Crystal, Symmetry, System, Method, Formation energy E_f [eV]
Ti2Cu3Al3, Pmmm, "V_Al[0] defect (site 2 of 3), 32-atom supercell, elemental reference states", GGA-PBEsol, 2.54